DFT results

We ran transition-state theory on r²SCAN+rVV10 on (cyclopentadienyl)trimethoxohafnium adsorbed on a full inhibitor layer of acetic acid (bound by AcOH + OH* → C2H3O2* + H2O; 3.4 per nm²), less one molecule per cell, on a-SiO2 (4.1 OH/nm²) (lateral cell area 1.45 nm², under 10 Pa of gas) (remark: not checked against measurements; one patch of a glass that a learned potential made; the slab has a lower form; with estimated vibrations) and found that its log10 of the equilibrium fractional coverage by the intact molecule, ignoring reactions (250 °C) is -7.0.